With hybrid DFT (HSE06), we obtain for F on O's site next to Sr on Hf's site in HfO2 in Pca21 (charge 0, spin 1/2, on the O site with 3 Hf at a mean 2.10 Å, about C1 symmetry, nucleus: F with 2 Hf at 2.09 to 2.18 Å and 1 Sr at 2.44 Å, part of the defect, 3.4 Å from the atom with the most spin) (remark: this charge is never the stable one; the electron may be partly the host's own; in a test radical the isotropic part was over 25% off the all-electron value) a smallest-magnitude principal value of the ¹⁹F hyperfine tensor of -1.38 MHz, an intermediate-magnitude principal value of the ¹⁹F hyperfine tensor of -1.83 MHz, a principal fluorine-19 hyperfine coupling of greatest magnitude of 2.25 MHz and a core contribution to the ¹⁹F Fermi-contact hyperfine coupling of 0.06 MHz.

With hybrid DFT (HSE06), we obtain for the La-F pair (La_Hf–F_O) in ZrHfO₄ in Pc (polar orthorhombic phase, Hf and Zr in alternate (001) planes, charge +1, spin 1/2, on the O site with 1 Hf and 2 Zr at a mean 2.11 Å, about C1 symmetry, nucleus: F with 2 Zr at 2.12 to 2.21 Å and 1 La at 2.45 Å, part of the defect, 3.41 Å from the atom with the most spin) (remark: a lower, rearranged state exists; in a test radical the isotropic part was over 25% off the all-electron value) a smallest-magnitude principal value of the ¹⁹F hyperfine tensor of -0.63 MHz, an intermediate-magnitude principal value of the ¹⁹F hyperfine tensor of -1.37 MHz, a principal fluorine-19 hyperfine coupling of greatest magnitude of 3.04 MHz and a core contribution to the ¹⁹F Fermi-contact hyperfine coupling of -0.09 MHz.

With hybrid DFT (HSE06), we obtain for the F-Mn pair (Fᵢ–Mn_Ga) in hexagonal GaN (charge -1, spin 2, about Cs symmetry, nucleus: F with 1 Mn at 1.82 Å and 2 Ga at 2.04 Å, part of the defect, 1.82 Å from the atom with the most spin) (remark: in a test radical the isotropic part was over 25% off the all-electron value) a smallest-magnitude principal value of the ¹⁹F hyperfine tensor of 14.5 MHz, an intermediate-magnitude principal value of the ¹⁹F hyperfine tensor of 15.0 MHz, a principal fluorine-19 hyperfine coupling of greatest magnitude of -17.7 MHz and a core contribution to the ¹⁹F Fermi-contact hyperfine coupling of 4.38 MHz.

With hybrid DFT (HSE06), we obtain for the Ge-F pair (Ge_Y–F_O) in cubic Y₂O₃ (charge -1, spin 1/2, on the Y site with 6 O at a mean 2.28 Å, about C1 symmetry, nucleus: F with 3 Y at 2.20 to 2.38 Å, part of the defect, 2.93 Å from the atom with the most spin) (remark: in a test radical the isotropic part was over 25% off the all-electron value) a smallest-magnitude principal value of the ¹⁹F hyperfine tensor of -21.3 MHz, an intermediate-magnitude principal value of the ¹⁹F hyperfine tensor of -27.2 MHz, a principal fluorine-19 hyperfine coupling of greatest magnitude of -36.2 MHz and a core contribution to the ¹⁹F Fermi-contact hyperfine coupling of 1.77 MHz.